When neutral antisite germanium on the tin sublattice in Sr2SnGe2 [P4/mbm] (supercell of 30 atoms) is calculated with BEEF-vdW (remark: doubtful: the cell's symmetry or starting geometry may have kept it from a lower structure), the mean density of states in a window of roughly ±0.4 eV centred on E_F is 0.479 states/eV per atom.
When neutral antisite iridium on the zirconium sublattice in Mg3ZrIr4 [Im-3m] (supercell of 32 atoms) is calculated with r2SCAN, the mean density of states in a window of roughly ±0.4 eV centred on E_F is 0.432 states/eV per atom.
We ran r2SCAN on a neutral Mn vacancy in CaMn4Al8 [I4/mmm] (26-atom cell) and found that its mean density of states in a window of roughly ±0.4 eV centred on E_F is 0.518 states/eV per atom, its degree of spin polarisation around E_F is -24.58 %, its total spin moment m_s of the cell is 17.08 Bohr magnetons and its maximum local spin moment is 2.784 Bohr magnetons.
When tin substituting for magnesium (12-fold site) in BaMg6Al2 [P4/mmm] (sublattice concentration 1/48) is calculated with HSE06, the mean density of states in a window of roughly ±0.4 eV centred on E_F is 0.367 states/eV per atom.
We ran HISS on neutral interstitial iridium in IrGe4 [C2/c] (supercell of 30 atoms) (remark: doubtful: the cells may differ in a second way, such as a distortion that only some of them made, so their differences needn't come from the stated change) and found that its mean density of states in a window of roughly ±0.4 eV centred on E_F is 0.145 states/eV per atom.
We ran HSE06 on Ca2Ni4InSi3 [P-4m2] and found that its mean density of states in a window of roughly ±0.4 eV centred on E_F is 0.424 states/eV per atom.
We ran mBEEF on oxygen substituting for nitrogen in SrLaRh2N2 [P-4m2] (sublattice concentration 1/8) and found that its mean density of states in a window of roughly ±0.4 eV centred on E_F is 0.425 states/eV per atom.
We ran HSE06 on LaAg3Al2 [P6/mmm] and found that its mean density of states in a window of roughly ±0.4 eV centred on E_F is 0.452 states/eV per atom.
We ran r2SCAN+D3(BJ) on neutral antisite sulfur on the selenium sublattice (site 1 of 9) in Ta4MoSSe9 [R3m] (supercell of 45 atoms) and found that its mean density of states in a window of roughly ±0.4 eV centred on E_F is 0.521 states/eV per atom.
When chromium substituting for iron in L12-ordered Fe3Pt (sublattice concentration 1/24) is calculated with PBEsol+SOC (remark: doubtful), the mean density of states in a window of roughly ±0.4 eV centred on E_F is 1.182 states/eV per atom, the total spin moment m_s of the cell is 57.23 Bohr magnetons, the maximum local spin moment is 2.591 Bohr magnetons and the largest orbital moment magnitude on any atom is 0.084 Bohr magnetons.
When a neutral gallium vacancy (4-fold site) in SrPtNiGa2 [P4/nmm] (supercell of 30 atoms) is calculated with PBEsol, the mean density of states in a window of roughly ±0.4 eV centred on E_F is 0.510 states/eV per atom.
We ran PBEsol on a neutral scandium vacancy (9-fold site) in Sc2Zr2BiAs [I4mm] (supercell of 30 atoms) and found that its mean density of states in a window of roughly ±0.4 eV centred on E_F is 0.807 states/eV per atom.
When Sr4Zn3Ga [Pmm2] is calculated with r2SCAN+SOC, the mean density of states in a window of roughly ±0.4 eV centred on E_F is 0.761 states/eV per atom.
We ran r2SCAN on Ca substituting for Sr in Sr2PdCuAs2 [P-6m2] (1 in 8) (remark: doubtful: the k-mesh, or the interpolation on it, may be too coarse) and found that its mean density of states in a window of roughly ±0.4 eV centred on E_F is 0.257 states/eV per atom.
When nickel substituting for zinc in Hf3ZnO [Cmcm] (sublattice concentration 1/6) is calculated with r2SCAN, the mean density of states in a window of roughly ±0.4 eV centred on E_F is 0.583 states/eV per atom.
We ran r2SCAN on La substituting for Ba in BaPt4Si4 [I4/m] (1 in 4) and found that its mean density of states in a window of roughly ±0.4 eV centred on E_F is 0.295 states/eV per atom.
When cobalt substituting for iron in RuFeSi [Cmcm] (8.33% Co substitution) is calculated with PBEsol, the mean density of states in a window of roughly ±0.4 eV centred on E_F is 0.911 states/eV per atom, the degree of spin polarisation around E_F is -20.37 %, the total spin moment m_s of the cell is 23.05 Bohr magnetons and the maximum local spin moment is 1.838 Bohr magnetons.
We ran r2SCAN on sulfur substituting for oxygen (site 1 of 2) in Ba2SrFeO6 [I4/m] (sublattice concentration 1/24) and found that its mean density of states in a window of roughly ±0.4 eV centred on E_F is 0.383 states/eV per atom, its degree of spin polarisation around E_F is -83.51 %, its total spin moment m_s of the cell is 16 Bohr magnetons and its maximum local spin moment is 2.443 Bohr magnetons.
When platinum substituting for palladium in Ba8Pd3Cu [R-3m] (sublattice concentration 1/6) is calculated with r2SCAN+D3(BJ)-ATM, the mean density of states in a window of roughly ±0.4 eV centred on E_F is 0.762 states/eV per atom.
We ran vdW-DF3-opt1 on Cu8Al3 [C2/m] and found that its mean density of states in a window of roughly ±0.4 eV centred on E_F is 0.274 states/eV per atom.
When TiCuGa [P-62m] is calculated with OFR2, the mean density of states in a window of roughly ±0.4 eV centred on E_F is 0.603 states/eV per atom.
We ran HSE06 on Ir4Rh3 [Fmmm] and found that its mean density of states in a window of roughly ±0.4 eV centred on E_F is 0.780 states/eV per atom.
We ran BEEF-vdW on lead substituting for antimony in A15 V3Sb (sublattice concentration 1/8) and found that its mean density of states in a window of roughly ±0.4 eV centred on E_F is 0.944 states/eV per atom.
We ran HSE06 on indium substituting for gallium in Mg6ZnGa [Amm2] (sublattice concentration 1/8) and found that its mean density of states in a window of roughly ±0.4 eV centred on E_F is 0.339 states/eV per atom.
We ran PBEsol on a neutral H interstitial in CaPdIn [P31m] (27-atom cell) and found that its mean density of states in a window of roughly ±0.4 eV centred on E_F is 0.510 states/eV per atom.
When ordered Hf1.5Ti0.5Pt3Ni3 [Fmm2] is calculated with BEEF-vdW (remark: doubtful: the average over energy may be far from the value at the Fermi level itself, and can even change the other way), the mean density of states in a window of roughly ±0.4 eV centred on E_F is 0.455 states/eV per atom.
We ran r2SCAN on platinum substituting for palladium in Ir2PdZn4 [I4/mmm] (sublattice concentration 1/4) and found that its mean density of states in a window of roughly ±0.4 eV centred on E_F is 0.222 states/eV per atom.
When NiIn6Bi2 [P31m] is calculated with PBEsol, the mean density of states in a window of roughly ±0.4 eV centred on E_F is 0.469 states/eV per atom.
We ran MS-PBEl on a neutral aluminum vacancy (site 7 of 8) in Ti3CuAl8 [Imm2] (supercell of 24 atoms) and found that its mean density of states in a window of roughly ±0.4 eV centred on E_F is 0.482 states/eV per atom.
We ran HSE06 on neutral antisite zirconium on the copper sublattice in Zr4CuP [P4/mcc] (supercell of 24 atoms) and found that its mean density of states in a window of roughly ±0.4 eV centred on E_F is 0.632 states/eV per atom.
We ran AM05 on V substituting for Pt in B20 PtAl [P213] (1 in 16) and found that its mean density of states in a window of roughly ±0.4 eV centred on E_F is 0.266 states/eV per atom, its degree of spin polarisation around E_F is 19.36 %, its total spin moment m_s of the cell is 3.071 Bohr magnetons and its maximum local spin moment is 2.103 Bohr magnetons.
We ran N12 on neutral antisite copper on the silver sublattice in Ti3AgCu4 [Pmm2] (supercell of 32 atoms) and found that its mean density of states in a window of roughly ±0.4 eV centred on E_F is 0.892 states/eV per atom.